hexagonal Cr$_{4}$AlPbC$_{2}$ in P$\bar{6}$m2, hexagonal by LDA -> DOS within ~0.2 eV of E$_{F}$ 0.927 states/eV per atom, spin polarisation of the electronic states near the Fermi level 6.37 %, max. atomic spin moment m$_{s}$ 0.990 Bohr magnetons
NiAs-type NiBi in P6$_{3}$/mmc, hexagonal, uniaxial [0001] strain of +2%, laterally clamped by r2SCAN+SOC -> DOS within ~0.2 eV of E$_{F}$ 0.668 states/eV per atom, Fermi-surface average of v$_{F}$ 5.253 10⁵ m/s, E$_{strain}$ 3.119 meV/atom, tension-positive uniaxial stress 2.538 GPa
ZrNbSiGe in Pmm2, at 12 GPa by PBEsol -> DOS within ~0.2 eV of E$_{F}$ 0.449 states/eV per atom
monoclinic TaNbN in Cm, monoclinic, +3% (001) biaxial strain by LAK -> DOS within ~0.2 eV of E$_{F}$ 0.329 states/eV per atom
Au by r2SCAN+D3(BJ) -> DOS within ~0.2 eV of E$_{F}$ 0.267 states/eV per atom, Fermi-surface average of v$_{F}$ 14.31 10⁵ m/s
TaSi2C3 in P3m1 by vdW-DF2 -> DOS within ~0.2 eV of E$_{F}$ 0.332 states/eV per atom
Sr2RhO2S2 in Imm2, +3% biaxial strain in the (001) plane by PBE -> DOS within ~0.2 eV of E$_{F}$ 0.564 states/eV per atom, spin polarisation of the electronic states near the Fermi level -58.17 %, max. atomic spin moment m$_{s}$ 0.457 Bohr magnetons, E$_{strain}$ 15.04 meV/atom, average in-plane stress (tensile positive) 3.954 GPa
cubic CeB$_{6}$ in Pm$\bar{3}$m, cubic by PBE (remark: doubtful) -> DOS within ~0.2 eV of E$_{F}$ 0.754 states/eV per atom, spin polarisation of the electronic states near the Fermi level 68.54 %